First-principles data

monoclinic IrSb₂ (P2₁/c), V_Sb, 4e (0.35, 0.13, 0.62), under optimal growth conditions for forming this defect by r²SCAN with HSE06 band edges (remark: further charges may be stable) => formation energy with Fermi level at valence band top (charge +1) 3.00 eV, formation energy with Fermi level at valence band top (charge 0) 2.81 eV, formation energy with Fermi level at valence band top (charge -1) 3.21 eV, formation energy with Fermi level at valence band top (charge -2) 3.81 eV, formation energy with Fermi level at valence band top (charge -3) 4.70 eV
rhombohedral gallium monosulfide (GaS) (R3̄m), P_S, at the chemical potential limit most favorable to the defect by r²SCAN+rVV10 with HSE06 band edges => formation energy with Fermi level at valence band top (charge 0) 1.63 eV, formation energy with Fermi level at valence band top (charge -1) 2.02 eV
kermesite (antimony oxysulfide) (P1̄), Sb_S, Wyckoff position 2i (0.49, 0.31, 0.2), at the chemical potential limit that most favours the defect by r²SCAN+rVV10 with HSE06 band edges => formation energy with Fermi level at valence band top (charge -1) 2.10 eV
orthorhombic InGaAlSb₃ (Imm2), V_In, at the chemical potential limit most favorable to the defect by r²SCAN+rVV10 with HSE06 band edges (remark: further charges may be stable) => formation energy with Fermi level at valence band top (charge +1) 2.05 eV, formation energy with Fermi level at valence band top (charge 0) 2.33 eV, formation energy with Fermi level at valence band top (charge -1) 2.40 eV, formation energy with Fermi level at valence band top (charge -2) 2.73 eV, formation energy with Fermi level at valence band top (charge -3) 3.31 eV
feldspar-type SrGa₂Si₂O₈, La_Sr, at the chemical potential limit most favorable to the defect by r²SCAN with HSE06 band edges => formation energy with Fermi level at valence band top (charge +1) -3.38 eV, formation energy with Fermi level at valence band top (charge -1) 6.18 eV
tetragonal AgZnVO₄ (I4̄), Sr_Ag, Δμ from equilibrium with the host's decomposition products by r²SCAN with HSE06 band edges (remark: further charges may be stable) => formation energy with Fermi level at valence band top (charge +1) -0.69 eV, formation energy with Fermi level at valence band top (charge 0) 2.23 eV
orthorhombic AgBi₂InS₅ (Cmc2₁), Pb_Bi, 4a (0, 0.35, 0.28), allowed μi giving the lowest defect ΔHf by r²SCAN with HSE06 band edges (remark: further charges may be stable) => formation energy with Fermi level at valence band top (charge +1) 0.65 eV, formation energy with Fermi level at valence band top (charge -1) 0.69 eV
reidite (ZrSiO4) (I41/a), interstitial H, in the growth that favours it most by r²SCAN with HSE06 band edges => formation energy with Fermi level at valence band top (charge +1) -1.45 eV, formation energy with Fermi level at valence band top (charge -1) 7.79 eV
Ca3AsN (Pnma), interstitial N, in the growth that favours it most by r²SCAN with HSE06 band edges (remark: further charges may be stable) => formation energy with Fermi level at valence band top (charge +2) 2.26 eV, formation energy with Fermi level at valence band top (charge +1) 1.84 eV, formation energy with Fermi level at valence band top (charge -1) 2.41 eV
rhombohedral samarium oxide fluoride, S_F, at the chemical potential limit most favorable to the defect by r²SCAN with HSE06 band edges (remark: further charges may be stable) => formation energy with Fermi level at valence band top (charge +3) -1.97 eV, formation energy with Fermi level at valence band top (charge +2) -0.16 eV, formation energy with Fermi level at valence band top (charge +1) 1.01 eV, formation energy with Fermi level at valence band top (charge 0) 3.68 eV, formation energy with Fermi level at valence band top (charge -1) 5.67 eV
monoclinic Ba₂SiSe₄ (P2₁/m), Tm_Ba, 2e (0.21, 0.25, 0.04), under optimal growth conditions for forming this defect by r²SCAN+rVV10 with HSE06 band edges => formation energy with Fermi level at valence band top (charge +1) -0.64 eV, formation energy with Fermi level at valence band top (charge -1) 4.51 eV, formation energy with Fermi level at valence band top (charge -2) 7.57 eV, formation energy with Fermi level at valence band top (charge -3) 10.12 eV
tetragonal tritin tetraoxide (Sn₃O₄) (P4₂/mbc), V_O, 8g position, fractional coordinates 0.33, 0.83, 0.25, growth environment where the defect forms most readily by r²SCAN with HSE06 band edges => formation energy with Fermi level at valence band top (charge +2) 0.17 eV, formation energy with Fermi level at valence band top (charge +1) 0.70 eV, formation energy with Fermi level at valence band top (charge 0) 1.37 eV, formation energy with Fermi level at valence band top (charge -1) 3.36 eV, formation energy with Fermi level at valence band top (charge -2) 5.62 eV